{"formula": "Pd5SeZn", "sg": "#123", "xc": "r2SCAN", "magnetic moment [μB per atom]": 0.00}
{"formula": "B2Co2La", "sg": "#139", "xc": "r2SCAN", "magnetic moment [μB per atom]": 0.00}
{"formula": "CsS2Se3Ta2TeW", "sg": "#8", "xc": "r2SCAN", "magnetic moment [μB per atom]": 0.00}
{"formula": "Au12Cu3Pt4", "sg": "#146", "xc": "r2SCAN", "magnetic moment [μB per atom]": 0.00}
{"formula": "Mn2SiW", "sg": "#225", "xc": "r2SCAN+rVV10", "magnetic moment [μB per atom]": 0.00}
{"formula": "ferric oxide", "sg": "#61", "xc": "r2SCAN", "magnetic moment [μB per atom]": 0.00, "measured": "Fe2O3 (γ, spinel, Fd-3m): saturation moment per atom 0.46 μB"}
{"formula": "As6Ge4O24Zn", "sg": "#148", "xc": "r2SCAN+rVV10", "magnetic moment [μB per atom]": 0.00}
{"formula": "Ga2GeSe2", "sg": "#156", "xc": "r2SCAN+rVV10", "magnetic moment [μB per atom]": 0.00}
{"formula": "GeNi12Sn2Zn9", "sg": "#8", "xc": "r2SCAN", "magnetic moment [μB per atom]": 0.00}
{"formula": "Ce3ZrO8", "sg": "Pm-3m", "xc": "r2SCAN", "magnetic moment [μB per atom]": 0.00}
{"formula": "sodium niobate", "sg": "#54", "xc": "r2SCAN", "magnetic moment [μB per atom]": 0.00}
{"formula": "AlCa6Si2", "sg": "#62", "xc": "r2SCAN", "magnetic moment [μB per atom]": 0.00}